First-principles data

Q: What does HSE06 on r2SCAN+rVV10 geometries give for magnesium and titanium co-doped GaN, hexagonal BN-like polymorph with planarity enforced, 8.33% and 8.33% of cation sites respectively (-2% biaxial strain relative to the wurtzite phase's (0001) plane, one Ga₄₀Mg₄Ti₄N₄₈ SQS cell) (remark: not checked against measurements)?
A: The energy difference from the wurtzite film, E − E_film(wurtzite) is 571.7 meV per formula unit.

Q: What does r2SCAN+rVV10 give for layered hexagonal (held flat) AlN with Zn on 8.33% of the cation sites and Ti on 8.33% of the cation sites (clamped to the wurtzite phase's (0001) plane at 0% biaxial strain, one quasi-random Al40Zn4Ti4N48 cell) (remark: not checked against measurements)?
A: The energy difference from the wurtzite film, E − E_film(wurtzite) is 355.3 meV per formula unit.

Task: estimate the HSE06 on r2SCAN+rVV10 geometries result for zinc and titanium co-doped AlN, hexagonal BN-like polymorph with planarity enforced, 16.7% and 16.7% of cation sites respectively (-2% biaxial strain relative to the wurtzite phase's (0001) plane, one Al₃₂Zn₈Ti₈N₄₈ SQS cell) (remark: not checked against measurements).
Answer: energy difference from the wurtzite film, E − E_film(wurtzite) 481.4 meV per formula unit

Task: estimate the DFT (PBEsol) result for calcium and titanium co-doped AlN, hexagonal BN-like polymorph with planarity enforced, 8.33% and 8.33% of cation sites respectively (+1% biaxial strain relative to the wurtzite phase's (0001) plane, one Al₄₀Ca₄Ti₄N₄₈ SQS cell) (remark: not checked against measurements).
Answer: energy difference from the wurtzite film, E − E_film(wurtzite) 254.4 meV per formula unit

Q: What does DFT (PBEsol) give for GaN in the flat-layer P6_3/mmc-type hexagonal structure (planarity imposed), 8.33% of cation sites occupied by In (-3% biaxial strain relative to the wurtzite phase's (0001) plane, one Ga₄₄In₄N₄₈ SQS cell) (remark: not checked against measurements)?
A: The energy difference from the wurtzite film, E − E_film(wurtzite) is 646.9 meV per formula unit.

Q: What does HSE06 on r2SCAN+rVV10 geometries give for layered hexagonal (held flat) GaN with Mg on 8.33% of the cation sites and Zr on 8.33% of the cation sites (clamped to the wurtzite phase's (0001) plane at 0% biaxial strain, one quasi-random Ga40Mg4Zr4N48 cell) (remark: not checked against measurements)?
A: The energy difference from the wurtzite film, E − E_film(wurtzite) is 435.1 meV per formula unit.